Calculated properties

Crystal & Symmetry & Functional & Result \\
\hline
La4Ge3Si & Pmm2 & r2SCAN & log-log slope of magnetic moment versus volume 0.06; bulk modulus 67.2 GPa \\
LaNiAs2 & I-4m2 & r2SCAN & N(E_F) 0.41 per eV per atom \\
K3PaSi2O8 & P-3m1 & r2SCAN & avg. Bader vol. (K) 20.7 Å³; avg. Bader vol. (Pa) 15.7 Å³; avg. Bader vol. (Si) 2.8 Å³; avg. Bader vol. (O) 17.9 Å³ \\
Rb4IrO4 & I4/m & r2SCAN & atomic volume 20.9 A^3/atom \\
LiAcUO5 & C2/c & r2SCAN & mean atoms-in-molecules (AIM) charge on Li 0.90 e; mean atoms-in-molecules (AIM) charge on Ac 2.34 e; mean atoms-in-molecules (AIM) charge on U 2.96 e; mean atoms-in-molecules (AIM) charge on O -1.24 e \\
C10H8N2O7P2Sn3 & P-1 & r2SCAN+rVV10 & a-axis hole effective mass 0.57 mₑ \\
K3AmSi2O7 & Cmcm & r2SCAN & Am-projected spin moment magnitude from a calculation with spin-orbit coupling 5.26 μB; total spin magnetic moment with spin-orbit coupling 5.85 μB per formula unit \\
Ni3PtO & Pm-3m & r2SCAN & atomic volume 11.3 A^3/atom \\